Simulation summary

compound	method	remark	result
cubic Cu₃TaS₄(110) covered by orthorhombic Cu₂SnTe₃(010)	r2SCAN+rVV10	this method failed a lab check: work of separation	work of separation per unit area 0.605 J m-2
monoclinic Zn₂V₂O₇(110) covered by hexagonal WS₂(0001)	r2SCAN+rVV10	-	work of separation per unit area 0.278 J m-2; closest atomic contact across the interface 3.01 Å; interface dipole -0.118 eV
F-43m BN(110) on P-4m2 AlGaAs2(100) [zincblende (110)], fit 2	r2SCAN+rVV10	-	work of separation per unit area 0.242 J m-2; closest atomic contact across the interface 3.18 Å; interface dipole -0.0303 eV
tetragonal MgGeP₂(100) covered by tetragonal MoO₂(100)	r2SCAN+rVV10	this method failed a lab check: work of separation	work of separation per unit area 1.42 J m-2
monoclinic Bi₂Se₃O₁₀(100) covered by orthorhombic Sb₂S₃(101)	r2SCAN+rVV10	-	work of separation per unit area 0.322 J m-2; closest atomic contact across the interface 2.68 Å; interface dipole -0.716 eV
P4/mbm Nb3B2(100) on Cmcm YGe(010)	r2SCAN+rVV10	-	work of separation per unit area 2.98 J m-2; closest atomic contact across the interface 2.16 Å; contact potential difference (CPD) -0.488 eV
tetragonal SrMoO₄(001) covered by TiO₂(112) [I4₁/amd]	r2SCAN+rVV10	-	work of separation per unit area 1.31 J m-2; closest atomic contact across the interface 2.19 Å; interface dipole 1.43 eV
cubic ScPtSb(100) covered by tetragonal BaTiO₃(100)	r2SCAN+rVV10	-	work of separation per unit area 1.08 J m-2; closest atomic contact across the interface 2.00 Å; interface dipole -0.331 eV
rhombohedral Bi₂Se₃(0001) covered by orthorhombic Ru₂Si(100)	r2SCAN+rVV10	this method failed a lab check: work of separation	work of separation per unit area 2.19 J m-2
hexagonal MoS₂(0001) covered by tetragonal FePt(101)	r2SCAN+rVV10	this method failed a lab check: work of separation	work of separation per unit area 1.22 J m-2
tetragonal ZnAl₂Se₄(001) covered by cubic Ag(100)	r2SCAN+rVV10	this method failed a lab check: work of separation	work of separation per unit area 0.752 J m-2
orthorhombic MoO₃(100) covered by hexagonal MoS₂(0001)	r2SCAN+rVV10	-	work of separation per unit area 0.230 J m-2; closest atomic contact across the interface 3.13 Å; interface dipole -1.02 eV